DFT results

Q: What does RPBE on rescaled rev-vdW-DF2 geometries give for migration of the N atom deeper into NiAl at its Al-terminated (100) surface (10.6 N/nm² adlayer (7/cell), weakest-bound atom, subsurface ≤ 2.15 Å deep → 2.15–4.3 Å deep, most stable site of each range, rest on the surface) (remark: not checked against measurements; metastable, as a structure with another adatom moved lies lower; not the effective barrier, as the route passes a lower minimum that would trap the atom)?
A: The transition-state energy relative to the initial state, excluding zero-point energy is 2.90 eV.

Q: What does r2SCAN+rVV10 on rescaled rev-vdW-DF2 geometries give for outward diffusion of N at the Si-terminated C54-TiSi2(111) surface (axes a < b < c, the most weakly bound atom of an adsorbed layer of 4.4 N atoms/nm² (3 per cell), with the others left on the surface, from its most stable site 2.15 to 4.3 Å deep to that up to 2.15 Å deep) (remark: not checked against measurements; the clean surface is partly reconstructed; a lower route may have been missed; not the effective barrier, as the route passes a lower minimum that would trap the atom)?
A: The transition-state energy relative to the initial state, excluding zero-point energy is 0.71 eV.

Task: estimate the rev-vdW-DF2 result for inward migration of O at the mixed Ru/Si-terminated (110) surface of CsCl-type RuSi (9.6 O/nm² adlayer (7/cell), weakest-bound atom, subsurface ≤ 2.15 Å deep → 2.15–4.3 Å deep, most stable site of each range, rest on the surface) (remark: not checked against measurements; the layer reconstructs the surface, and other reconstructions may be lower; a whole plane shifted sideways, so it may depend on the slab's size; metastable, as a structure with another adatom moved lies lower; the saddle leads to a state with another adatom moved; not the effective barrier, as the route passes a lower minimum that would trap the atom).
Answer: transition-state energy relative to the initial state, excluding zero-point energy 2.61 eV

Task: estimate the r2SCAN+rVV10 on rescaled rev-vdW-DF2 geometries result for O diffusion away from the bulk at the Si-terminated NbSi₂(101̄2) surface (subsurface (up to 2.15 Å deep) → surface, most stable site of each, for the weakest-bound O at 9.8 atoms/nm² (10/cell), others still adsorbed) (remark: not checked against measurements; the layer reconstructs the surface, and other reconstructions may be lower; metastable, as a structure with another adatom moved lies lower; the saddle leads to a state with another adatom moved; not the effective barrier, as the route passes a lower minimum that would trap the atom).
Answer: transition-state energy relative to the initial state, excluding zero-point energy 2.10 eV

Task: estimate the r2SCAN+rVV10 on rescaled rev-vdW-DF2 geometries result for O out-diffusion at the Si-terminated tetragonal MoSi₂(112) surface (subsurface (up to 2.15 Å deep) → surface, most stable site of each, for the weakest-bound O at 4.8 atoms/nm² (4/cell), others still adsorbed) (remark: not checked against measurements; a lower route may have been missed; not the effective barrier, as the route passes a lower minimum that would trap the atom).
Answer: transition-state energy relative to the initial state, excluding zero-point energy 0.40 eV

Task: estimate the rev-vdW-DF2 result for P diffusion away from the bulk at the Si-terminated TaSi₂(101̄2) surface (1.0 P/nm², most stable site at 2.15–4.3 Å depth → most stable site at depth ≤ 2.15 Å) (remark: not checked against measurements; metastable, as a structure with a displaced host atom lies over 1 eV lower; a lower route may have been missed; the saddle leads to a state with a displaced host atom; not the effective barrier, as the route passes a lower minimum that would trap the atom).
Answer: transition-state energy relative to the initial state, excluding zero-point energy 0.17 eV